{"compound": "CuGe2Bi3", "space_group": "Imm2", "method": "PET-MAD-S 1.6 (machine-learned potential)", "formation energy [eV atom⁻¹]": 0.23}
{"compound": "CuGeF6", "space_group": "P-1", "system": "-1.5% biaxial strain in the (001) plane", "method": "GGA-PBEsol", "volume per atom [Å³/atom]": 11.8}
{"compound": "Au2Sn intermetallic", "space_group": "I4/mmm", "method": "PET-OMAD-S (machine-learned potential)", "volume per atom [Å³/atom]": 19.3}
{"compound": "Mo3Ru2Ni intermetallic", "space_group": "P-6m2", "method": "PBEsol+DMFT", "largest persistent d-electron local moment in the paramagnet [μ_B]": 0.114, "maximum instantaneous local moment of a d shell [μ_B]": 1.777, "quasiparticle mass enhancement": 1.195}
{"compound": "YAsO3", "space_group": "R3m", "method": "PET-MAD-S 1.6 (machine-learned potential)", "bulk modulus [GPa]": 75}
{"compound": "Zr2SnS2Se4", "space_group": "P3m1", "method": "HSE06+D3(BJ)", "formation energy [eV atom⁻¹]": -1.26}
{"compound": "cesium thallium chloride (Cs2TlCl3)", "space_group": "Immm", "system": "+1.5% biaxial strain in the (001) plane", "method": "PET-OMAD-S+D3(BJ) (machine-learned potential)", "remark": "without LO-TO splitting", "maximum zone-center phonon frequency (no LO-TO splitting) [cm⁻¹]": 135}
{"compound": "SnGeSe4", "space_group": "C2/m", "method": "r2SCAN+D3(BJ)", "lattice parameter along the a axis [angstrom]": 13.88, "lattice parameter b [angstrom]": 3.717, "c lattice constant [angstrom]": 6.442, "mass density [g/cm^3]": 5.704, "mean nearest-neighbour distance [angstrom]": 2.595, "conventional-cell β [degrees]": 117.3}
{"compound": "Ga4SiGeSe2", "space_group": "I-4", "method": "PBEsol+D3(BJ)", "electron effective mass [m_0]": 0.05}
{"compound": "D022 VPd3", "system": "+1.5% shear strain between [100] and [001]", "method": "GGA-PBEsol", "remark": "without LO-TO splitting", "maximum zone-center phonon frequency (no LO-TO splitting) [cm⁻¹]": 223}
{"compound": "Mg2Pd intermetallic", "space_group": "I4/mcm", "method": "HSE", "calculated VBM–CBM gap [eV]": 0.00}
{"compound": "Ta2VC3", "space_group": "P4/nmm", "method": "PET-OMat-S (machine-learned potential)", "volume per atom [Å³/atom]": 10.6}
{"compound": "PdAg2Ga", "space_group": "Fmmm", "method": "r²SCAN", "mass density [g/cm^3]": 10.04, "mean nearest-neighbour distance [angstrom]": 2.614, "lattice parameter along the a axis [angstrom]": 7.894, "lattice parameter b [angstrom]": 7.895, "c lattice constant [angstrom]": 8.319, "Ag-site bond distance averaged over the first neighbor shell [angstrom]": 2.883}
{"compound": "zirconium platinum palladium silicide (Zr2PtPdSi2)", "space_group": "Pmn2_1", "method": "PET-OMAD-S (machine-learned potential)", "polycrystalline shear modulus in the Voigt-Reuss-Hill approximation [GPa]": 90.89, "polycrystalline Young's modulus (Hill) [GPa]": 230.9, "VRH Poisson's ratio": 0.270, "longitudinal sound speed in the polycrystalline material [km/s]": 5.567, "transverse acoustic velocity v_T in polycrystalline form [km/s]": 3.123, "Θ_D (elastic) [K]": 410.3}
{"compound": "K4CdBi2", "space_group": "R-3m", "method": "SCAN", "formation energy [eV atom⁻¹]": -0.45}
{"compound": "K4CdAsP", "space_group": "R3m", "method": "LDA", "bulk modulus [GPa]": 20}
{"compound": "scandium zirconium phosphide (ScZrP)", "space_group": "P4/nmm", "system": "on the lattice of ScTiP", "method": "r²SCAN", "DOS within ~0.2 eV of E_F [states/eV per atom]": 0.727, "direction-averaged Drude plasma frequency [eV]": 3.832, "Drude plasma frequency for light polarized in the basal plane [eV]": 4.199, "Drude plasma energy ħω_p along the c axis [eV]": 2.965, "direction-averaged resistivity scaling figure of merit (ρ_0λ) [10⁻¹⁶ Ω m²]": 12.71, "product of resistivity and electron mean free path in the ab plane [10⁻¹⁶ Ω m²]": 10.84}
{"compound": "SrYAg2 intermetallic", "space_group": "P4/mmm", "method": "r²SCAN", "formation energy [eV atom⁻¹]": -0.28}
{"compound": "scandium telluride (Sc2Te)", "space_group": "P4/nmm", "method": "GGA-PBEsol", "calculated VBM–CBM gap [eV]": 0.00}
{"compound": "LiHfRhGe", "space_group": "F-43m", "method": "MS1", "volume per atom [Å³/atom]": 14.5}
{"compound": "TaWCN", "space_group": "P-6m2", "method": "SevenNet-0 (machine-learned potential)", "stiffness matrix element C44 [GPa]": 61.50, "VRH Poisson's ratio": 0.365, "longitudinal sound speed in the polycrystalline material [km/s]": 5.586, "transverse acoustic velocity v_T in polycrystalline form [km/s]": 2.572, "Θ_D (elastic) [K]": 387.9}
{"compound": "Zn2PtO4", "space_group": "Cmmm", "method": "r2SCAN+D3(BJ)", "formation energy [eV atom⁻¹]": -1.15}
{"compound": "Al2B2NAs3", "space_group": "Cm", "method": "MACE-MPA-0 (machine-learned potential)", "polycrystalline shear modulus in the Voigt-Reuss-Hill approximation [GPa]": 22.41, "polycrystalline Young's modulus (Hill) [GPa]": 58.72, "VRH Poisson's ratio": 0.310, "longitudinal sound speed in the polycrystalline material [km/s]": 4.565, "transverse acoustic velocity v_T in polycrystalline form [km/s]": 2.394, "Θ_D (elastic) [K]": 311.9}
{"compound": "MoPd2Zn intermetallic", "space_group": "I4/mmm", "method": "GGA-PBEsol", "DOS within ~0.4 eV of E_F [states/eV per atom]": 1.001, "polycrystalline shear modulus in the Voigt-Reuss-Hill approximation [GPa]": 59.58, "polycrystalline Young's modulus (Hill) [GPa]": 163.4, "largest normal-mode wavenumber at the simulation cell's Brillouin-zone center [cm⁻¹]": 246.6, "VRH Poisson's ratio": 0.371}